Calculations on the (11-20) surface plane of cadmium zinc sulfide (Cd2ZnS3) (P3m1) (6.1 Å thick layer) with HSE06+D3(BJ) yield a calculated band gap Eg of 2.94 eV.